DFT-LDA predicts that Ca3Cd2Hg (space group P-3m1, trigonal) has a ΔEf of -0.48 eV atom⁻¹.